Computed values

orthorhombic CeLi2SSe2 [Cmmm] was studied in DFT (r2SCAN), where its energy separation between the two highest valence bands equals 0.43 eV.
Within r2SCAN+U+rVV10, trigonal Br6KPuV [P-31c] is found to have a net magnetization of 0.89 μB per atom.
cubic IrPt7 [Fm-3m] was studied in DFT (r2SCAN), where its Fermi-level DOS projected onto Ir 5d orbitals (per eV per Ir atom) equals 1.93 and its Fermi-level DOS projected onto Pt 5d orbitals (per eV per Pt atom) equals 1.71.
monoclinic Ba4ISbTe2 [P2/m] was studied in r2SCAN+rVV10, where its Ba 5p orbital occupancy per atom equals 6.0, its centroid of the occupied Ba 5p PDOS (E_VBM = 0) equals -13.75 eV, its Sb 5s orbital occupancy per atom equals 1.8, its centroid of the occupied Sb 5s PDOS (E_VBM = 0) equals -7.54 eV, its Sb 5p orbital occupancy per atom equals 5.0 and its centroid of the occupied Sb 5p PDOS (E_VBM = 0) equals -0.67 eV.
Within r2SCAN+rVV10, trigonal Cs3LaSe9U2 [P-3m1] is found to have a minimum U–Se interatomic distance of 2.62 Å, a minimum La–Se interatomic distance of 2.93 Å and a minimum Cs–Se interatomic distance of 3.85 Å.
orthorhombic Ge10Li8Nd7 [Cmmm] was studied in DFT (r2SCAN), where its mean imaginary dielectric constant ε₂ due to interband transitions at wavelengths of 800 to 2500 nm equals 20.
Within DFT (r2SCAN), orthorhombic Au2La2Sn [Immm] is found to have a plasma energy of 3.78 eV, a vF,rms of 4.32 ×10⁵ m/s, a product of resistivity and mean free path of 16.5 ×10⁻¹⁶ Ω m², a minimum unscreened plasma frequency of 3.37 eV, a maximum plasma energy ħω_p of 4.05 eV and a ρλ along the most favorable axis of 13.3 ×10⁻¹⁶ Ω m².
tetragonal BrHfI5Tl2 [I4mm] was studied in r2SCAN+rVV10 shifted to the HSE06 gap, where its computed energy difference ΔE (absorption onset minus band gap) equals 0.26 eV, its absorption threshold for vertical transitions at α = 10 μm⁻¹ equals 3.35 eV, its absorption coefficient at 589 nm from direct transitions equals 0.00 per μm and its η_max of an ideal 0.5 μm thick solar cell (direct transitions only) equals 5.2 %.
orthorhombic Ba3Sn4Zn4 [Immm] was studied in DFT (r2SCAN), where its density of states at the Fermi level equals 0.25 per eV per atom.
orthorhombic LiRbSe2Tl2 [Pmc2_1] was studied in r2SCAN+rVV10, where its computed smallest direct gap including spin–orbit coupling (SOC) equals 1.66 eV.
monoclinic Co3Ni3O16Te2 [Cm] was studied in hybrid DFT (HSE06), where its computed band gap equals 0.32 eV.
hexagonal BaCdOPo [P6_3mc] was studied in r2SCAN+rVV10 shifted to the HSE06 gap, where its n∞ equals 2.53, its high-frequency dielectric constant equals 6.41, its index of refraction at 589 nm equals 2.81, its birefringence in the long-wavelength limit equals 0.248, its birefringence at a wavelength of 589 nm equals 0.391 and its absorption threshold for vertical transitions at α = 1 μm⁻¹ equals 1.59 eV.